DFT results

## a shorted capacitor of tetragonal (P4mm) KNbO3 (001) between LaO-ended LaNiO3(001) electrodes, 17 cation planes thick, ending in NbO2, cubic perovskite LaNiO3 strained to fit the film, abrupt single-domain model
PBEsol on r²SCAN+rVV10 geometries results
remark: not checked against measurements; sensitive to the k-mesh; carriers spilled into the film in r2SCAN+rVV10, so barriers and fields reflect a pinned band edge, not the interface; rough, as the potential in the film isn't linear
normal component of the electric field within the film (negative if directed against the polarisation): -0.1 MV/cm

## a shorted capacitor of polar (Pca21) Hf0.5Zr0.5O2 (111) between Ru(0001) electrodes, 6 cation planes thick, ordered alloy, hcp Ru strained to fit the film, abrupt single-domain model, polarization counted from cubic fluorite, with 1/4 O added for each outermost cation at its top interface, polarized toward the top interface
r²SCAN+rVV10 results
remark: not checked against measurements
normal component of the electric field within the film (negative if directed against the polarisation): 0.9 MV/cm

## tetragonal PbTiO3(001) film (space group P4mm) between two short-circuited RuO2-terminated SrRuO3(001) electrodes, 25 cation layers, PbO-terminated, cubic perovskite SrRuO3 strained to match the film, abrupt interfaces, single domain
TASK on r²SCAN+rVV10 geometries results
remark: not checked against measurements; carriers spilled into the film in r2SCAN+rVV10, so barriers and fields reflect a pinned band edge, not the interface
normal component of the electric field within the film (negative if directed against the polarisation): -3.2 MV/cm

## orthorhombic (Pca2_1) Hf0.5Zr0.5O2(001) ferroelectric capacitor with W(110) electrodes at zero bias, 8 cation planes thick, ordered alloy, bcc W strained to fit the film, abrupt single-domain model, polarization counted from cubic fluorite, with Nb in place of all the outermost cations and 1/2 O added for each outermost cation at its top interface, polarized away from the top interface
PBEsol on r²SCAN+rVV10 geometries results
remark: not checked against measurements
normal component of the electric field within the film (negative if directed against the polarisation): 0.9 MV/cm

## polar o-phase (Pca21) HfO2(001) capacitor with SrO-terminated SrVO3(001) top and bottom electrodes shorted together, 8 cation planes thick, cubic perovskite SrVO3 strained to fit the film, abrupt single-domain model, polarization counted from cubic fluorite
LDA on r²SCAN+rVV10 geometries results
remark: not checked against measurements; the electrode is strained by up to 7.2%; sensitive to spin
normal component of the electric field within the film (negative if directed against the polarisation): 2.9 MV/cm

## WN/o-HfO2/WN stack in short circuit ((111)-oriented Pca2_1 film, N-terminated (0001) electrodes), monodomain ferroelectric 6 cation layers thick, NiAs-phase WN strained to be commensurate with it, sharp interfaces, zero of polarization at cubic fluorite
LDA on r²SCAN+rVV10 geometries results
remark: not checked against measurements; the electrode is strained by up to 5.0%; an electrode reconstructed
normal component of the electric field within the film (negative if directed against the polarisation): 5.6 MV/cm

## a shorted capacitor of tetragonal (P4mm) BaTiO3 (001) between Cr(001) electrodes, 17 cation planes thick, ending in BaO, bcc Cr strained to fit the film, abrupt single-domain model, polarity named as it started
RPBE on r²SCAN+rVV10 geometries results
remark: not checked against measurements; the film lost most of its polarization as it relaxed; carriers spilled into the film in r2SCAN+rVV10, so barriers and fields reflect a pinned band edge, not the interface; rough, as the potential in the film isn't linear
normal component of the electric field within the film (negative if directed against the polarisation): 0.0 MV/cm

## Zr(0001)/w-AlN(0001)/Zr(0001) junction in short circuit, 8 cation planes thick, hcp Zr strained to fit the film, single domain
self-consistent HSE06 on r²SCAN+rVV10 geometries results
remark: not checked against measurements; an electrode reconstructed; an interface reacted; a hybrid is unreliable in the metal
normal component of the electric field within the film (negative if directed against the polarisation): 3.3 MV/cm